Calculated properties

H2HgSnO4 (space group Pmc2_1) was studied in GGA-PBEsol, where its E_f equals -1.13 eV atom⁻¹.
Within GGA-PBE, Ge4WSnO8 (space group P2/m) (remark: doubtful: it includes the strain energy of another functional's geometry) is found to have an E_f of -1.27 eV atom⁻¹.
Sn2In3AuAg2 (space group Pm) was studied in TPSS (remark: doubtful: it includes the strain energy of another functional's geometry), where its E_f equals -0.02 eV atom⁻¹.
lanthanum aluminum germanide (LaAlGe) (space group I4_1md) was studied in SevenNet-l3i5 (machine-learned potential), where its E_f equals -0.73 eV atom⁻¹.
Within GGA-PBE, AlCuPt (space group Imma) (remark: doubtful: it includes the strain energy of another functional's geometry) is found to have an E_f of -0.33 eV atom⁻¹.
Within GGA-PBEsol, Sn2HfMg3O9 (space group P4/mmm) is found to have an E_f of -1.96 eV atom⁻¹.
Within PBE+U, VSrBO4 (space group Ccc2) is found to have an E_f of -2.89 eV atom⁻¹.
delta-HAlO2 (space group Pmn2_1) was studied in revPBE (remark: doubtful: it includes the strain energy of another functional's geometry), where its E_f equals -2.09 eV atom⁻¹. Experiment gives HAlO2 (boehmite, Cmcm) a formation enthalpy of -987.4 kJ/mol (298 K).
Within DFT-LDA, Ge2SbGaS5 (space group P3m1) (remark: doubtful: it includes the strain energy of another functional's geometry) is found to have an E_f of -0.42 eV atom⁻¹.
NiPtS2 (space group R3m) was studied in DFT-LDA, where its E_f equals -0.37 eV atom⁻¹.
ordered Mo5Ge1.5Si1.5 (space group Fmm2) was studied in GGA-PBEsol (remark: doubtful: it includes the strain energy of another functional's geometry), where its E_f equals -0.29 eV atom⁻¹.
ordered In0.75Ga0.25As (space group P-43m) was studied in GGA-PBEsol, where its E_f equals -0.22 eV atom⁻¹.
Ga4N3P (space group P-43m) was studied in PET-OMAD-S (machine-learned potential), where its E_f equals -0.36 eV atom⁻¹.
ordered Sn0.5Ge0.5Se2 (space group P-3m1) was studied in rev-vdW-DF2, where its E_f equals -0.21 eV atom⁻¹.
Within GGA-PBEsol, SnCuInAg (space group Pm) is found to have an E_f of 0.06 eV atom⁻¹.
Within SevenNet-0 (machine-learned potential), NiCo3Ir2 (space group C2/m) is found to have an E_f of 0.04 eV atom⁻¹.
Within BLYP, HgSnPb2Te4 (space group Imm2) (remark: doubtful: it includes the strain energy of another functional's geometry) is found to have an E_f of -0.14 eV atom⁻¹.
InCo4Ge (space group P-6m2) was studied in GGA-PBE, where its E_f equals 0.18 eV atom⁻¹.
Within GGA-PBEsol, ordered Mg0.75Zn0.25O (space group Cmmm) is found to have an E_f of -2.43 eV atom⁻¹.
clinoenstatite (MgSiO3) (space group P21/c) was studied in GGA-PBEsol, where its E_f equals -2.88 eV atom⁻¹. In experiments on it, the formation enthalpy is -1546.8 kJ/mol (clinoenstatite, 298.15 K).
Within MACE-MPA-0 (machine-learned potential), Rb2Pd3Se4 (space group Fddd) is found to have an E_f of -0.73 eV atom⁻¹.
Cd3Pd (space group Pm-3m) was studied in r²SCAN (remark: doubtful: it includes the strain energy of another functional's geometry), where its E_f equals -0.22 eV atom⁻¹.
Within MACE-MPA-0 (machine-learned potential), Y2Sc3N5 (space group Immm) is found to have an E_f of -1.82 eV atom⁻¹.
ordered PbS0.5Se0.5 (space group R-3m) was studied in GGA-PBE, where its E_f equals -0.55 eV atom⁻¹.